Calculations on Ni(PF3)4(g) + SiH2I2(g) → NiSi(s) + 4 PF3(g) + 2 HI(g) with r2SCAN+rVV10//rev-vdW-DF2 (remark: this method missed its lab check, putting depositions too far uphill) yield an E_elec(products) − E_elec(reactants) of 2.90 eV, a ΔG_rxn (200 °C, each gas at 1 bar) of -0.22 eV, a ΔG_rxn (300 °C, each gas at 1 bar) of -0.79 eV and a ΔG_rxn (400 °C, each gas at 1 bar) of -1.36 eV.
With PBE0-D3(BJ)/SMD//B3LYP-D4, we obtain for the aqueous cleavage of the Si-P bond of SiH2(OH)-PH2 (a cluster model of phosphorus-doped silicon) by HF (3 extra explicit H2O, [etchant] = 1 M, associative pathway) (remark: this method missed its lab check; in ωB97M-V/SMD it lies below a neighboring minimum, so is no barrier from that side) a ΔG‡ of the second TS (Si–P scission with H transfer, 25 °C) measured from the separated reactants of 45.6 kJ mol⁻¹.
With r2SCAN on HSE06 geometries, we obtain for a N vacancy defect neighboring interstitial H in beta-silicon nitride (charge -1, spin 1/2, on the N site with 3 Si at a mean 1.74 Å, about C1 symmetry, nucleus: N with 3 Si at 1.71 to 1.77 Å, 3.91 Å from the atom with the most spin) (remark: this charge is never the stable one; in a test radical the isotropic part was over 25% off the all-electron value) an a_iso(¹⁴N) of 26.4 MHz and a dipolar hyperfine coupling T of ¹⁴N (A∥ = A_iso + 2T) of 1.94 MHz.
With rev-vdW-DF2, we obtain for Mo(CH3) on the (321) surface of molybdenum (remark: some starts fell apart, so it may be short-lived) a shortest Mo_ads–Mo_surf distance of 2.39 angstrom, a d_min(C–Mo), adsorbate C to surface Mo of 2.33 angstrom, a molybdenum–carbon bond length in the adsorbate of 2.47 angstrom and a r_max(C–H), adsorbate-internal bonds of 1.13 angstrom.
Calculations on the gas-phase dissociative ionization e⁻ + ReO2(OMe) → ReO2 + OCH3⁺ (rearranged) + 2 e⁻ with B2GP-PLYP-D3(BJ)//ωB97X-D3(BJ) (remark: not checked against measurements) yield a thermodynamic threshold energy at 0 K of 12.22 eV.
Calculations on the reaction O-H* + MoO2Cl2 → O-MoO2Cl* + HCl at a full inhibitor layer of (dimethylamino)trimethylsilane (bound by SiMe3(NMe2) + H* → SiC3H9* + C2H7N; 3.4 per nm²), less one molecule per cell, on OH/H-terminated Si(100)-(2×1) (one of each per dimer, all OH on the same side of the dimer row) (A = 1.18 nm², P = 10 Pa) with transition-state theory on r2SCAN+rVV10 (remark: not checked against measurements; an unconfirmed saddle; with estimated vibrations) yield an Arrhenius activation energy for reaction from the adsorbed state (400 °C) of 0.90 eV, a log10 of the forward prefactor in s⁻¹ at 400 °C, with the adsorbed state as the initial state of 13.2, a log10 of the surface reaction rate constant relative to the adsorbed state, k in s⁻¹, T = 400 °C of 6.5 and a decadic logarithm of the reaction probability per incident molecule at 400 °C of -5.5.
With r2SCAN+rVV10, we obtain for trimethyl(pyrrolidino)silane adsorbed on amorphous SiO2 with 2.1 OSiMe3 and 2.1 OH per nm² (not dissociated, surface concentration 0.69E14 cm-2) (remark: not checked against measurements; one small patch, and a learned potential made the glass; the surface is metastable, as it has a lower form) a binding energy to the surface (negative if bound) of -0.69 eV.
With PBEsol on HSE06 geometries, we obtain for Cr on Hf's site in monoclinic HfO2 in P21/c (charge -1, spin 3/2, about C1 symmetry, nucleus: O with 1 Cr at 1.94 Å and 2 Hf at 2.04 to 2.05 Å, 1.94 Å from the atom with the most spin) a ¹⁷O isotropic hyperfine coupling constant of 2.04 MHz, an anisotropic part b of the ¹⁷O hyperfine interaction (A∥ = a_iso + 2b) of 2.11 MHz, a ¹⁷O CQ of -2.10 MHz and a net unpaired spin inside the atomic Voronoi polyhedron of 0.016 electrons.
With r2SCAN+rVV10, we obtain for the Co_6 cluster on Ru(0001) with a 1/4 ML (2×2) O overlayer in hcp hollow sites (not reacted with the substrate) (remark: this method missed its lab check; a much lower form may have been missed; a larger cell may hold a lower, longer shape; rests on an intact structure that is metastable against reacting with the surface; the slab's magnetism may be an artefact) an energy of the heaped or upright form less the flat-lying form of 0.25 eV.
Calculations on Ga-site Al neighboring In-site Hf in IGZO (InGaZnO4) in P2/m (Ga and Zn ordered in rows, charge +1, on the In site with 6 O at 2.17 to 2.23 Å, atom: Al with 5 O at 1.81 to 2.00 Å, part of the defect) with r2SCAN ΔSCF (remark: such values missed their lab check, which had only other elements) yield a ΔEB(Al 2p) relative to Al_Ga (q = 0) of 0.39 eV, an initial-state term of ΔEB(Al 2p) (reference: Al on the Ga site, defect charge 0) of 0.39 eV and an Al 2p XPS shift due to final-state effects (referenced to aluminum substituting for gallium in the 0 charge state) of 0.00 eV.
Calculations on the electron-attachment-induced cleavage of vapor-phase Al(GeH3)Cl2 into neutral Al(GeH3)Cl and the atomic chlorine anion with CCSD(T)//ωB97X-D3(BJ) (remark: not checked against measurements) yield a thermodynamic threshold energy at 0 K of 1.47 eV.
Calculations on a free-standing (001) film of 6 cation layers cut from tetragonal (P42/nmc) ZrO2 (indexed on a 3.6 × 3.6 × 5.2 Å cell, 2×1 cell, bare) with LDA on r2SCAN+rVV10 geometries (remark: not checked against measurements) yield a specific surface energy (mean of both faces) of 1.67 J/m2, a ΔE vs. bulk monoclinic (P21/c) of 502.8 meV per cation, a parent bulk phase energy with the monoclinic (P21/c) bulk set to zero of 54.7 meV per cation and an absolute vacuum-level difference between the two surfaces of 0.00 eV.